Simulation summary

Compound	Space group	Theory	Remark	ΔH_mix relative to NaI (Fm-3m) and CsI (Fm-3m) [meV atom⁻¹]
ordered Cs0.5Na0.5I	P4/mmm	PET-OMAD-S (machine-learned potential)	doubtful: the cell and its end members may not have kept one structure	101.3